DFT results

optB86b-vdW predicts that hcp Y (P6₃/mmc, No. 194) has an Y spin moment of 0.00 Bohr magnetons. In the lab, Y2Fe14B (P42/mnm) shows an ordered moment of 2.33 μB (for Fe, 20 K, 8j2 site, neutron diffraction). r²SCANh predicts that Y₂Fe₁₄B (P4₂/mnm, No. 136) has an Y spin moment of 0.46 Bohr magnetons, a Fe spin moment of 3.11 Bohr magnetons and a B spin moment of 0.29 Bohr magnetons.